Calculations on tetragonal SrLa2Te4 (I-42d) with r2SCAN+rVV10 yield a total magnetic moment per atom of 0.00 μB per atom.
With r2SCAN+rVV10, we obtain for NaIrO3 (Cmcm) a bulk modulus B_0 of 118 GPa.
With r²SCAN, we obtain for RhPt (R-3m) a density ρ of 17.04 g cm⁻³, a signed distance to the hull of all other phases (positive above) of 26 meV per atom, an E_coh of 5.54 eV per atom and a total density of states (TDOS) at E_F of 1.64 per eV per atom.
Calculations on MgRh2Sb (Fm-3m) with r²SCAN yield an E_f of -0.54 eV per atom.